- InGaZnO₄ in a low-density amorphous state at 5.53 g/cm³, Zn atom (with a share of the trapped electrons; neighbours O at 1.90 and 1.94 Å; nearest metal Ga at 2.57 Å; 1.44 Å from the defect) at an O vacancy (charge 0; the missing O was bonded to 1 In, 1 Ga and 1 Zn; nearest metals Zn at 1.4 Å, Ga at 1.7 Å, In at 1.9 Å, Zn at 2.8 Å and Zn at 3.4 Å): r2SCAN (remark: a learned potential made the glass) s-electron gain inside the atomic sphere vs. the same atom with no defect 0.09